TiN(111)/o-Hf₀.₅Zr₀.₅O₂/TiN(111) heterostructure with extra O at an areal density of 5.6 nm⁻², N atom (bonded to 5 Ti at 2.05 to 2.16 Å and 1 La at 2.42 Å; bonded to the added La; 1.1 Å into the electrode from the electrode's outer plane that the polarization points towards) at La on Ti's site (0.3 Å outside the electrode's outer plane that the polarization points towards) in a stack; LAK ΔSCF on r2SCAN geometries (remark: atoms' shifts narrowly missed their lab check; one small model of the interface; the oxide has a head-to-head domain wall); ΔBE (N 1s, same atom, with defect minus without): -0.57 eV
wurtzite GaN, F–In complex (F_N–In_Ga), charge 0, atom: N with 3 Ga at 1.90 to 1.92 Å and 1 In at 2.18 Å, 2.2 Å from the defect; HSE06 ΔSCF on r2SCAN geometries (remark: such values missed their lab check); binding-energy shift of the N 1s photoemission peak from its position in the defect-free material: -0.59 eV
clean anatase TiO₂(101), N atom (bonded to 2 H and N, and to Ti of the surface) of intact adsorbed N2H4, coverage 0.86 per nm²; PBEsol ΔSCF on r2SCAN+rVV10 geometries (remark: not checked against measurements); N 1s core-level shift (CLS) from the line of N with bonds to 2 H and to N in gas-phase N₂H₄: 0.16 eV
HfO₂(1̄11) (monoclinic, fluorinated, F coverage 18.3 nm⁻²), N atom (bonded to H and 2 C, and to Hf of the surface) of intact adsorbed HNMe2, coverage 0.76 per nm²; HSE06 ΔSCF on r2SCAN+rVV10 geometries (remark: not checked against measurements; the surface is metastable, as it has a lower form; a bond of the surface opens); N 1s binding energy shift referenced to N bonded to H and 2 C in gaseous HNMe2: 1.37 eV
monolayer-H-terminated diamond(111) (one H per top C), N atom (in C6H18HfN3; bonded to 2 C and Hf; one of 3 alike) of the adsorbed product of the step C-H* + Hf(NMe2)4 → C-Hf(NMe2)3* + HNMe2, coverage 1.14 per nm²; PBEsol ΔSCF on r2SCAN+rVV10 geometries (remark: not checked against measurements; the product may have lower forms); N 1s binding energy shift relative to N bonded to 2 C and one Hf in gas-phase TDMAH: -0.44 eV
wurtzite AlN, Ga–Sc complex (Ga_Al–Sc_Al), charge 0, atom: N with 2 Al at 1.87 Å, 1 Ga at 1.93 Å and 1 Sc at 2.07 Å, 1.9 Å from the defect; HSE06 ΔSCF on r2SCAN geometries (remark: such values missed their lab check); binding-energy shift of the N 1s photoemission peak from its position in the defect-free material: -0.20 eV
bare NiSi (010) substrate (Pnma axes, b < a, c), N atom (bonded to 2 C and Hf) of intact adsorbed Hf(NEtMe)4, coverage 0.44 per nm²; r2SCAN ΔSCF on r2SCAN+rVV10 geometries (remark: not checked against measurements; the thin slab distorts; the surface is metastable, as it has a lower form; a charge-transfer final state, so the main line may lie higher); core-level N 1s binding-energy shift (relative to N bonded to 2 C and Hf in gaseous Hf(NEtMe)4, after adding the adsorbate-free surface's work function): 0.58 eV; final-state (screening) part of the N 1s shift (relative to N bonded to 2 C and Hf in gaseous Hf(NEtMe)4, after adding the adsorbate-free surface's work function): -1.67 eV
BN [F4̄3m], vacancy–H complex (V_N–Hᵢ), charge +2, atom: N with 4 B at 1.48 to 1.62 Å, 2.5 Å from the defect; PBEsol ΔSCF on r2SCAN geometries (remark: such values missed their lab check; the H fills the vacancy); binding-energy shift of the N 1s photoemission peak from its position in the defect-free material: 1.56 eV
β-Si3N4(0001) with 6.0 NH2 and 6.0 NH per nm², N atom (in a molecule with no bond to the surface; bonded to 2 C and Si; accepting an H bond from N; one of 3 alike) of intact adsorbed SiH(NMe2)3, coverage 0.67 per nm²; r2SCAN ΔSCF on r2SCAN+rVV10 geometries (remark: not checked against measurements); ΔBE(N 1s) vs. N bonded to 2 C and Si in SiH(NMe2)3(g): -0.56 eV; initial-state component of the N 1s chemical shift with respect to N with one Si and 2 C neighbours in tris(dimethylamino)silane vapour: 0.28 eV; final-state effect in the N 1s core-level binding energy shift with respect to N coordinated to 2 C and Si in gas-phase 3DMAS: -0.84 eV
hydroxylated α-Al₂O₃(0001) (15.3 bridging OH/nm²), N atom (in a molecule with no bond to the surface; bonded to 2 C and Hf; accepting an H bond from O; one of 4 alike) of intact adsorbed Hf(NEtMe)4, coverage 0.73 per nm²; r2SCAN ΔSCF on r2SCAN+rVV10 geometries (remark: not checked against measurements); change in N 1s binding energy from its value for N bonded to 2 C and one Hf in tetrakis(ethylmethylamido)hafnium(IV) vapour: -0.52 eV; ΔBE_initial-state(N 1s) vs. N bonded to 2 C and Hf in Hf(NEtMe)4(g): 0.22 eV; contribution of final-state effects to the N 1s XPS shift relative to nitrogen bonded to 2 C and Hf in gaseous tetrakis(ethylmethylamido)hafnium: -0.74 eV
zinc-blende InP [F4̄3m], N–H complex (N_P–Hᵢ), charge +1, atom: N with 1 H at 1.03 Å and 3 In at 2.25 Å, part of the defect; HSE06 ΔSCF on r2SCAN geometries (remark: such values missed their lab check; one k-point can split like atoms by about 0.3 eV); ΔEB(N 1s) relative to N_P (q = 0): 0.90 eV
Si3N4 on the polar faces of Al0.25Ga0.75N, N atom (bonded to 1 H at 1.02 Å and 2 Si at 1.69 to 1.72 Å; 2.8 Å from the defect's centre; 2.8 Å into the amorphous Si3N4 from the interface at the metal face (0001) of Al0.25Ga0.75N) at an N dangling bond (backed by two Si and one Ga) (charge -1; 1.1 Å into the amorphous Si3N4 from the interface at the metal face (0001) of Al0.25Ga0.75N) in a stack; r2SCAN ΔSCF on HSE06 geometries (remark: atoms' shifts narrowly missed their lab check; one small model of the interface; includes this model's interface dipole); N 1s core-level shift relative to the mean binding energy inside defect-free Al₀.₂₅Ga₀.₇₅N: -0.28 eV
Si(100)-p(2×2) (clean, buckled dimers), N atom (in C9H17HfN2; bonded to 2 C and Hf) of the adsorbed product of the step HfCp(NMe2)3 → Hf(C5H5)(NMe2)2* + NMe2*, coverage 0.85 per nm²; r2SCAN ΔSCF on r2SCAN+rVV10 geometries (remark: not checked against measurements; the product may have lower forms); core-level N 1s binding-energy shift relative to N bonded to 2 C and Hf in gaseous HfCp(NMe2)3, a mean over 3 such atoms: 0.61 eV; ΔEIS(N 1s) relative to N bonded to 2 C and Hf in gaseous HfCp(NMe2)3, averaged over 3 such atoms: 2.16 eV; final-state (screening) part of the N 1s shift relative to N bonded to 2 C and Hf in gaseous HfCp(NMe2)3, a mean over 3 such atoms: -1.55 eV
Si₃N₄/GaN stack with interfaces on the polar GaN faces, N atom (bonded to 4 Ga at 1.90 to 2.01 Å; 2.3 Å from the defect's centre; 6.0 Å into the GaN from the interface at the N face (000-1) of GaN) at interstitial H (charge -1; 4.6 Å into the GaN from the interface at the N face (000-1) of GaN) in a stack; r2SCAN ΔSCF on HSE06 geometries (remark: atoms' shifts narrowly missed their lab check; one small model of the interface); N 1s core-level shift relative to the mean binding energy inside defect-free GaN: -0.64 eV
clean wz-ZnO(101̄0) surface, N atom (in C4H13N2Si; bonded to 2 C and Si, and to Zn of the surface) of the adsorbed product of the step SiH(NMe2)3 → SiH(NMe2)2* + NMe2*, coverage 0.75 per nm²; r2SCAN ΔSCF on r2SCAN+rVV10 geometries (remark: not checked against measurements; the product may have lower forms); ΔBE(N 1s) vs. N bonded to 2 C and Si in SiH(NMe2)3(g): 1.28 eV; initial-state component of the N 1s chemical shift with respect to N with one Si and 2 C neighbours in tris(dimethylamino)silane vapour: 2.66 eV; final-state effect in the N 1s core-level binding energy shift with respect to N coordinated to 2 C and Si in gas-phase 3DMAS: -1.38 eV
bare Ta(110), N atom (in C6H18N3Si; bonded to 2 C and Si, and to Ta of the surface; one of 2 alike) of reacted SiH(NMe2)3 (split into C6H18N3Si (on Ta) and H (on Ta)), coverage 0.81 per nm²; RPBE ΔSCF on r2SCAN+rVV10 geometries (remark: not checked against measurements; other products may be lower); N 1s CLS (ref.: N bonded to 2 C and Si in SiH(NMe2)3 gas, WF of adsorbate-free surface added): 0.06 eV
pseudomorphic Al₀.₂₅Ga₀.₇₅N/GaN(0001), N atom (bonded to 4 Ga at 1.95 to 2.08 Å; 3.0 Å from the defect's centre; 6.2 Å into the GaN from the interface at the N face (000-1) of GaN) at an N vacancy (charge -1; 6.2 Å into the GaN from the interface at the N face (000-1) of GaN) in a stack; PBEsol ΔSCF on HSE06 geometries (remark: atoms' shifts narrowly missed their lab check; one small model of the interface; the alloy is an ordered stand-in); N 1s core-level shift relative to the mean binding energy inside defect-free GaN: -0.38 eV; initial-state (IS) core-level shift ΔEIS of N 1s, with the mean binding energy inside the defect-free GaN taken as zero: -0.20 eV; core-hole screening term in the nitrogen 1s photoemission shift from the mean line inside the GaN before the defect is introduced: -0.18 eV
amorphous SiO₂ surface at a coverage of 4.1 F atoms per nm², N atom (in C8H24MoN4; bonded to 2 C and Mo; one of 3 alike) of reacted Mo(NMe2)4 (inserted into a surface Si-O bond), coverage 0.69 per nm²; PBEsol ΔSCF on r2SCAN+rVV10 geometries (remark: not checked against measurements; one small patch, and a learned potential made the glass; the surface is metastable, as it has a lower form; other products may be lower); ΔEB(N 1s) vs. N bonded to 2 C and Mo in gas-phase Mo(NMe2)4: 0.08 eV
GaN(0001)–HfO₂ interface structure, N atom (bonded to 4 Ga at 1.88 to 2.04 Å; 1.9 Å from the defect's centre; 1.5 Å into the GaN from the interface at the Ga face (0001) of GaN) at a Ga dangling bond (backed by three N) (charge +1; 1.2 Å into the GaN from the interface at the Ga face (0001) of GaN) in a stack; PBEsol ΔSCF on HSE06 geometries (remark: atoms' shifts narrowly missed their lab check; one small model of the interface); ΔBE (N 1s, same atom, with defect minus without): 0.71 eV; initial-state contribution to the N 1s core-level shift relative to the same atom without the defect: 0.76 eV; core-hole screening contribution to the N 1s shift with respect to the same atom in the absence of the defect: -0.05 eV
pristine Mo(110), N atom (in C8H24N4Ta; bonded to 2 C and Ta; one of 2 alike) of reacted Ta(NMe2)5 (split into C8H24N4Ta (on Mo) and C2H6N (on Mo)), coverage 0.89 per nm²; PBEsol ΔSCF on r2SCAN+rVV10 geometries (remark: not checked against measurements; other products may be lower; the hole is probably overscreened in this small cell; a charge-transfer final state, so the main line may lie higher); core-level N 1s binding-energy shift (relative to N bonded to 2 C and Ta in gaseous Ta(NMe2)5, a mean over 5 such atoms, after adding the adsorbate-free surface's work function): -0.07 eV
bare Cu(111), N atom (bonded to 2 C and Ge; N-C 1.47 to 1.48 Å, N-Ge 1.89 Å) of intact adsorbed Ge(NMe2)4, coverage 1.14 per nm²; r2SCAN ΔSCF on r2SCAN+rVV10 geometries (remark: not checked against measurements; the hole is probably overscreened in this small cell); core-level N 1s binding-energy shift (relative to N bonded to 2 C and Ge in gaseous Ge(NMe2)4, after adding the adsorbate-free surface's work function): 0.53 eV; final-state (screening) part of the N 1s shift (relative to N bonded to 2 C and Ge in gaseous Ge(NMe2)4, after adding the adsorbate-free surface's work function): -2.09 eV
β-Ga2O3 [C2/m], N on O's site next to Zn on Ga's site, charge 0, on the O site with 3 Ga at 1.84 to 1.94 Å and the Ga site with 4 O at 1.84 to 1.87 Å, atom: N with 1 O at 1.57 Å, 2 Ga at 1.93 to 2.00 Å and 1 Zn at 2.00 Å, part of the defect; HSE06 ΔSCF on r2SCAN geometries (remark: such values missed their lab check); ΔEB(N 1s) relative to N_O (q = -1): 3.38 eV
pristine RuAl(110), N atom (bonded to 2 C and Zr, and to Al of the surface) of intact adsorbed ZrCp(NMe2)3, coverage 1.00 per nm²; RPBE ΔSCF on r2SCAN+rVV10 geometries (remark: not checked against measurements); core-level N 1s binding-energy shift (relative to N bonded to 2 C and Zr in gaseous ZrCp(NMe2)3, a mean over 3 such atoms, after adding the adsorbate-free surface's work function): 0.26 eV
bare cubic TaN(100), distorted, N atom (bonded to 2 C and Si, and to Ta of the surface; one of 2 alike) of intact adsorbed SiH(NMe2)3, coverage 0.65 per nm²; RPBE ΔSCF on r2SCAN+rVV10 geometries (remark: not checked against measurements; the thin slab distorts; the surface is metastable, as it has a lower form; the slab is probably too thin, so it may be 0.4 eV off; the hole is probably overscreened in this small cell); N 1s CLS (ref.: N bonded to 2 C and Si in SiH(NMe2)3 gas, WF of adsorbate-free surface added): -1.01 eV